r²SCAN gives an O atom (bonded to 1 Ga and 2 Zn; 2.93 Å from the defect) at an O vacancy holding one H (charge -1; as H on metal; the missing O was bonded to 1 In and 3 Zn; nearest metals Zn at 1.7 Å, Zn at 1.9 Å, Zn at 2.6 Å, In at 3.1 Å and Ga at 3.3 Å) in am-InGaZnO<sub>4</sub> (remark: not checked against measurements; a learned potential made the glass; metals trap two of the electrons, and in HSE06 such forms are almost never as stable as charge +1; without the cell's charged background, about 0.2 eV higher per unit of positive charge; with the core hole its sign may differ) an initial-state O 1s core-level binding energy shift relative to the O average in the defect-free film of -0.43 eV and an O 1s binding energy shift without final-state effects, relative to the same atom in the absence of the defect of -0.09 eV.